When a Si atom (bonded to 4 I) of intact adsorbed SiI4 on bare Si(100), with buckled dimers (p(2×2)) (coverage 0.85 per nm²) is calculated with r²SCAN ΔSCF on r²SCAN+rVV10 geometries (remark: its lab check passed, but had no case like this; at best metastable, as a reacted form is lower), the ΔBE_initial(Si 2p3/2) vs. substrate peak is 2.99 eV.
We ran HSE06 + Boltzmann transport with a constant relaxation time on α-WSi₂ (r2SCAN-relaxed structure) (remark: the same calculation in r2SCAN missed its lab check on Hall coefficients for a constant mean free path) and found that its low-field Hall coefficient R0 for H ∥ a at T = 295 K is -9.31 ×10⁻¹⁰ m³/C, its weak-field ordinary Hall constant at 295 K for a c-axis field (positive if hole-like) is 41.8 ×10⁻¹⁰ m³/C and its low-field ordinary Hall constant at 295 K, averaged over field directions (positive if hole-like) is 7.71 ×10⁻¹⁰ m³/C.
We ran PBEsol on r²SCAN geometries on vacancy-assisted Ag migration in intermetallic TiAl₃ (space group I4/mmm) (substitutional on the Al site, paired with V_Al) (remark: not checked against measurements; the host rearranges differently round the pair and the lone vacancy) and found that its solute–vacancy binding enthalpy at 0 K (positive when the pair is bound) is 0.32 eV.
When MeSH adsorbed on bare Ru(0001) (molecularly adsorbed at 0.99 per nm²) is calculated with r²SCAN+rVV10 (remark: at best metastable, as a reacted form is lower in r2SCAN+rVV10), the shortest bond from adsorbate S to surface Ru is 2.31 Å, the largest S-H bond length change upon adsorption is 0.018 Å, the largest S-C bond length change upon adsorption is 0.009 Å and the largest C-H bond length change upon adsorption is 0.004 Å.
We ran rev-vdW-DF2 on RhO(hfac) on Rh(111) (hfac: hexafluoroacetylacetonate) and found that its maximum C-F bond length within the adsorbate is 1.36 Å.
When a Ga atom (with a share of the trapped electrons; neighbours O at 1.96, 2.05 and 2.11 Å; nearest metal Zn at 2.54 Å; 3.35 Å from the defect) at an O vacancy (charge 0; the missing O was bonded to 2 Ga and 1 Zn; nearest metals Ga at 1.1 Å, Zn at 2.1 Å, Ga at 2.8 Å, Ga at 3.0 Å and Ga at 3.2 Å) in InGaZnO₄ with an amorphous structure is calculated with r²SCAN ΔSCF (remark: not checked against measurements; a learned potential made the glass), the ΔBE(Ga 2p) relative to the Ga mean in the defect-free film is -0.31 eV.
We ran r²SCAN ΔSCF on a Zn atom (with a share of the trapped electrons; neighbours O at 1.89 and 1.97 Å; nearest metal Ga at 2.37 Å; 2.52 Å from the defect) at an O vacancy holding one H (charge -1; as H on metal; the missing O was bonded to 2 Ga and 1 Zn; nearest metals Ga at 1.8 Å, Zn at 2.0 Å, Ga at 2.4 Å, Zn at 2.5 Å and Zn at 3.1 Å) in amorphous In-Ga-Zn oxide (In:Ga:Zn = 1:3:6) (remark: not checked against measurements; a learned potential made the glass; it may ionize in a larger cell; metals trap two of the electrons, and in HSE06 such forms are almost never as stable as charge +1; without the cell's charged background, about 0.2 eV higher per unit of positive charge) and found that its ΔBE(Zn 2p) relative to the Zn mean in the defect-free film is -0.14 eV.
We ran PBEsol on HSE06 geometries on a native Hf interstitial in monoclinic HfO₂ (charge +3, spin 1/2, about C1 symmetry, nucleus: Hf with 7 O at 2.06 to 2.19 Å, 3.28 Å from the atom with the most spin) (remark: hardly checked against measurements for such a metal; the orbital term is left out, and may be large; the isotropic part lacks core polarization) and found that its isotropic component of the ¹⁷⁷Hf hyperfine tensor is 7.53 MHz and its b(¹⁷⁷Hf) in A∥ = a + 2b is 0.21 MHz.
We ran r²SCAN+rVV10//rev-vdW-DF2 on cyclo[C(CH₂CH₃)(SiI)CHCHCHCH]* decomposition to adsorbed ethylcyclopentadienyl and SiI* over Si-terminated CoSi₂(111) (remark: the same calculation in rev-vdW-DF2 missed its lab check) and found that its activation barrier relative to the adsorbed reactant is 1.02 eV.
We ran HSE06 on ZrO₂:Ca (Pca2₁, 3.12% cation-site substitution, 1.56% of O sites vacant for charge balance) (fully relaxed, single Zr₃₁CaO₆₃ SQS) and found that its direction-averaged clamped-strain static permittivity is 24.9, its ε11^S (static, a = long axis) is 21.0, its static relative permittivity εr along the b axis at constant strain is 26.1 and its clamped static relative permittivity along the polar axis c is 27.4.
When the band of the in-plane vibration of H bonded to three Mo (mixed with the up-and-down vibration of H bonded to three Mo; the lower in wavenumber of 2 such; one mode per cell) at the reacting site before the step Cl* + H* → HCl (earlier: HCl dissociates at a bond to H) on clean (110) surface of molybdenum (in-plane cell area of 1.1 nm²) is calculated with r²SCAN+rVV10 (remark: such values missed their lab check in r2SCAN+rVV10), the harmonic frequency is 825 cm^-1 and the harmonic band position after H → D exchange is 585 cm^-1.
We ran r²SCAN-D4//ωB97X-D3(BJ) (ωB97X-V for some structures) on the gas-phase silylation Ru(C2H5)Cp(CO)2 + SiH4 → Ru(C2H5)(SiH3)(CO)2 + CpH (remark: not checked against measurements) and found that its heat of reaction ΔH at 298 K is 129.4 kJ mol⁻¹.
When the reaction [C4H12NSi]H* + Ru(EtCp)2 → [C4H12NSi]Ru(EtCp)* + EtCpH (Ru(EtCp)2 = bis(ethylcyclopentadienyl)ruthenium) at a full inhibitor layer of bis(dimethylamino)dimethylsilane (bound by SiMe2(NMe2)2 + 2 H* → SiC4H13N* + C2H7N; 2.0 per nm²), less one molecule per cell, on amorphous WO3 with 4.1 OH per nm² (a model of tungsten's native oxide) (1.46 nm² cell, gas at 10 Pa) is calculated with transition-state theory on r²SCAN+rVV10 (remark: not checked against measurements; a structure isn't fully relaxed; one patch of a glass that a learned potential made; with estimated vibrations), the log10 of the net turnover frequency in s⁻¹ at 150 °C, neglecting competing reactions is -29.7, the log10 of the net turnover frequency in s⁻¹ at 250 °C, neglecting competing reactions is -24.3 and the log10 of the net turnover frequency in s⁻¹ at 350 °C, neglecting competing reactions is -20.5.
We ran r2SCAN on a Zn atom (bonded to 4 O; 3.27 Å from the defect) at an O vacancy holding one H (charge -1; as H on metal; the missing O was bonded to 4 Zn; nearest metals Zn at 1.6 Å, Zn at 1.8 Å, Zn at 1.9 Å, Zn at 2.1 Å and Zn at 2.9 Å) in amorphous Ga-Zn oxide (Ga:Zn = 1:2) (remark: such values missed their lab check; a learned potential made the glass; it may ionize in a larger cell; metals trap two of the electrons, and in HSE06 such forms are almost never as stable as charge +1) and found that its ⁶⁷Zn NQCC (C_Q) is -8.0 MHz and its quadrupole asymmetry parameter η is 0.67.
When Al substituting for Ni at the Σ3 (111)[11̄0] symmetric tilt grain boundary in NiAl with the CsCl structure (one antisite atom per 0.57 nm²) is calculated with r2SCAN (remark: not checked against measurements; a lower, rearranged form isn't counted), the segregation energy at the free surface minus that at the interface per antisite atom (both negative if bound), with the antisite atom in its as-cleaved surface site is -0.78 eV, the change in the work of separation per area (antisite atom left where the cleavage finds it) is -0.22 J/m² and the free-surface segregation energy from a substitutional site in bulk NiAl (negative if bound) (antisite atom left where the cleavage finds it) is -1.47 eV.
When isopropanol adsorbed on bare tungsten(110) (A = 1.13 nm² per cell) is calculated with r²SCAN+rVV10, the molecular E_ads, negative for exothermic adsorption is -1.22 eV.
We ran B2GP-PLYP-D3(BJ)//ωB97X-D3(BJ) on gaseous W(CO)(N2) (name: carbonyl(dinitrogen)tungsten) (remark: a ground state's spin is unsure) and found that its Eel(S = 1) − Eel(S = 2) is -0.25 eV.
When the reaction CoH* + H* → Co* + H2* on Co/Si-terminated CoSi(100) is calculated with RPBE//rev-vdW-DF2 (remark: this method puts whole depositions too far uphill), the reaction energy for separately adsorbed reactants and products is 0.22 eV.
When acetylacetone (enol) adsorbed on hydroxylated monoclinic ZrO₂(1̄11) with 4.5 bridging OH nm⁻² (A = 1.33 nm² per cell) is calculated with r²SCAN+rVV10 (remark: not checked against measurements), the molecular E_ads, negative for exothermic adsorption is -1.27 eV.
When the second intermediate in the aqueous cleavage of the Sn-O bond of Sn(OH)3-OSi(OH)3 (a cluster model of a silicate of Sn) by F⁻ (3 further explicit waters, etchant at 1 mol/L, a path on which the metal first binds the new group; at this point: with the bond whole and a new group other than water on the metal) is calculated with ωB97M-V/SMD//B3LYP-D4, the Sn–O(leaving group) Wiberg bond index is 0.24, the IAO partial charge of the central Sn is 1.97 e, the IAO charge q(O) of the leaving atom is -0.88 e and the Sn-F WBO (newly formed bond) is 0.45.
When the complex formed by an O vacancy and N incorporated on the O sublattice in sapphire (Al₂O₃) (q = -1, point group C1) is calculated with HSE06 at r²SCAN's lattice, the mean N–Al distance (defect N to 4 Al neighbours) is 1.856 Å.
When the gas-phase dissociative ionization e⁻ + LaCl2(NMe2) → LaCl2 + NMe2⁺ + 2 e⁻ is calculated with ωB97M-V//ωB97X-D3(BJ) (remark: not checked against measurements; a ground state's spin is unsure; the ion is taken intact, though it has a lower isomer), the thermochemical reaction threshold ΔE(0 K) is 12.60 eV.
We ran ωB97X-D3(BJ) on gaseous IrCp(C2Me2)(CO)⁺ (doublet, cation of: (2-butyne)(carbonyl)(cyclopentadienyl)iridium) and found that its Hirshfeld spin population on the 2-butyne ligand is 0.2 and its Hirshfeld spin population of the CO ligand is 0.07.
We ran BEEF-vdW on rev-vdW-DF2 geometries on an ordered monolayer of the carboxylic acid C5H10O2 (R-COOH → RCOO* + ½ H2, R = butyl) on (0001) face of bare cobalt (3.81 molecules/nm², 1 per cell) (remark: not checked against measurements; uncertain by about 0.2 μB) and found that its Δμ_spin of the ferromagnetic slab (coated − uncoated) is 0.0 μB per molecule.